First-principles data

Crystal & Space group & Case & Theory & Remark & Result \\
\hline
A-La$_{2}$O$_{3}$ & - & Ta-for-La substitution, growth conditions most conducive to defect formation & r2SCAN with HSE06 band edges & further charges may be stable & defect formation energy at the valence band maximum (q = +1) -1.63 eV \\
BaSiN$_{2}$ & Cmce, No. 64 & interstitial Ba, growth conditions most conducive to defect formation & r2SCAN with HSE06 band edges & further charges may be stable & defect formation energy at the valence band maximum (q = +2) 2.10 eV; defect formation energy at the valence band maximum (q = +1) 4.73 eV; defect formation energy at the valence band maximum (q = 0) 7.83 eV \\
zinc-blende GaN & F$\bar{4}$3m, No. 216 & S-for-N substitution, growth conditions most conducive to defect formation & r2SCAN with HSE06 band edges & further charges may be stable & defect formation energy at the valence band maximum (q = +1) -0.52 eV \\
Sn$_{3}$GeO$_{8}$ & Immm, No. 71 & interstitial Ge, growth conditions most conducive to defect formation & r2SCAN with HSE06 band edges & further charges may be stable & defect formation energy at the valence band maximum (q = +1) -0.16 eV \\
Rb2Li14Pb3O14 & Immm & Pb on Li's site, site 16o at 0.23 0.34 0.13, in the growth that favours it most & r2SCAN with HSE06 band edges & further charges may be stable & defect formation energy at the valence band maximum (q = +1) -0.01 eV \\
α-GeTe & R3m, No. 160 & Mn-for-Ge substitution, growth conditions most conducive to defect formation & r2SCAN+rVV10 with HSE06 band edges & - & defect formation energy at the valence band maximum (q = 0) 0.38 eV; defect formation energy at the valence band maximum (q = -1) 1.37 eV \\
GaInAg$_{2}$O$_{4}$ & P$\bar{3}$m1, No. 164 & Ag-on-In antisite defect, equilibrated with the crystal's decomposition phases & r2SCAN with HSE06 band edges & - & defect formation energy at the valence band maximum (q = +2) 0.14 eV; defect formation energy at the valence band maximum (q = +1) 0.48 eV \\
Ba$_{6}$Te$_{3}$SeS$_{2}$ & C2/m, No. 12 & Te-on-S antisite defect, growth conditions most conducive to defect formation & r2SCAN+rVV10 with HSE06 band edges & - & defect formation energy at the valence band maximum (q = 0) 0.07 eV \\
NbO$_{2}$ & I4$_{1}$/a, No. 88 & F-for-O substitution, Wyckoff site 16f, x = 0.1, y = 0.4, z = 0.01, optimal growth conditions for forming this defect & r2SCAN with HSE06 band edges & further charges may be stable & defect formation energy at the valence band maximum (q = +1) -0.64 eV; defect formation energy at the valence band maximum (q = 0) 0.62 eV \\
baghdadite (ZrCa$_{3}$Si$_{2}$O$_{9}$) & - & Nb-for-Zr substitution, growth conditions most conducive to defect formation & r2SCAN with HSE06 band edges & - & defect formation energy at the valence band maximum (q = +1) -3.72 eV; defect formation energy at the valence band maximum (q = 0) 0.41 eV; defect formation energy at the valence band maximum (q = -1) 5.70 eV; defect formation energy at the valence band maximum (q = -2) 11.87 eV \\
Mg$_{4}$Sb$_{2}$O$_{9}$ & P$\bar{3}$c1, No. 165 & W-for-Sb substitution, growth conditions most conducive to defect formation & r2SCAN with HSE06 band edges & further charges may be stable & defect formation energy at the valence band maximum (q = +1) -2.95 eV \\
CaZrGeO5 & P-1 & Nb on Zr's site, site 1a at 0 0 0, in the growth that favours it most & r2SCAN with HSE06 band edges & - & defect formation energy at the valence band maximum (q = +1) -3.42 eV; defect formation energy at the valence band maximum (q = 0) 0.77 eV; defect formation energy at the valence band maximum (q = -2) 10.52 eV; defect formation energy at the valence band maximum (q = -3) 15.53 eV \\
NaCaSiO$_{4}$H & P2$_{1}$, No. 4 & Ca-on-Na antisite defect, growth conditions most conducive to defect formation & r2SCAN with HSE06 band edges & - & defect formation energy at the valence band maximum (q = -1) 7.13 eV \\
tetragonal MoMgSr$_{2}$O$_{6}$ & - & Li-for-Sr substitution, growth conditions most conducive to defect formation & r2SCAN with HSE06 band edges & - & defect formation energy at the valence band maximum (q = 0) 2.53 eV \\
Ba2YTaO6 & Fm-3m & La on Ba's site, in the growth that favours it most & r2SCAN with HSE06 band edges & further charges may be stable; The perfect crystal gains by a distortion that a defect or a carrier set off in another calculation, so it is probably unstable at 0 K, and these numbers are for the undistorted form & defect formation energy at the valence band maximum (q = +1) -3.42 eV \\
SiP$_{2}$O$_{7}$ & P6$_{3}$/m, No. 176 & vanadium-for-Si substitution, growth conditions most conducive to defect formation & r2SCAN with HSE06 band edges & - & defect formation energy at the valence band maximum (q = +1) -1.79 eV; defect formation energy at the valence band maximum (q = 0) 0.41 eV \\
Y2ScN3 & P-3m1 & O on N's site, site 1b at 0 0 0.5, in the growth that favours it most & r2SCAN with HSE06 band edges & further charges may be stable; Its formation energy is below zero at every Fermi level, so either the crystal takes up this defect in bulk, or a competing phase that would limit it isn't listed & defect formation energy at the valence band maximum (q = +1) -1.59 eV; defect formation energy at the valence band maximum (q = 0) -0.60 eV \\
NbLi$_{7}$O$_{6}$ & R3, No. 146 & Ti-for-Nb substitution, growth conditions most conducive to defect formation & r2SCAN with HSE06 band edges & The perfect crystal gains by a distortion that a defect or a carrier set off in another calculation, so it is probably unstable at 0 K, and these numbers are for the undistorted form & defect formation energy at the valence band maximum (q = 0) 0.93 eV; defect formation energy at the valence band maximum (q = -1) 2.71 eV \\
BiYO$_{3}$ & Pnma, No. 62 & Bi-on-Y antisite defect, growth conditions most conducive to defect formation & r2SCAN with HSE06 band edges & further charges may be stable & defect formation energy at the valence band maximum (q = +1) -0.14 eV \\
SrSnF6 & Fm-3m & Sb on Sn's site, in the growth that favours it most & r2SCAN with HSE06 band edges & - & defect formation energy at the valence band maximum (q = 0) 1.42 eV \\
LaNbO4 & I41/a & interstitial O, in the growth that favours it most & r2SCAN with HSE06 band edges & - & defect formation energy at the valence band maximum (q = +2) 0.49 eV \\
BaCuSeF & P4/nmm & O on F's site, in the growth that favours it most & r2SCAN with HSE06 band edges & - & defect formation energy at the valence band maximum (q = 0) 0.66 eV; defect formation energy at the valence band maximum (q = -1) 0.76 eV \\
BaSi$_{4}$O$_{9}$ & P$\bar{6}$c2, No. 188 & Cl-for-O substitution, 12l Wyckoff site, x = 0.11, y = 0.44, z = 0.11, chemical potential limit most favouring the defect & r2SCAN with HSE06 band edges & - & defect formation energy at the valence band maximum (q = +1) -0.77 eV \\
Mg$_{2}$SiO$_{4}$ & P$\bar{3}$m1, No. 164 & N-for-O substitution, 2d position, fractional coordinates 1/3, 2/3, 0.73, growth conditions that best promote this defect & r2SCAN with HSE06 band edges & - & defect formation energy at the valence band maximum (q = 0) 2.85 eV; defect formation energy at the valence band maximum (q = -1) 5.63 eV \\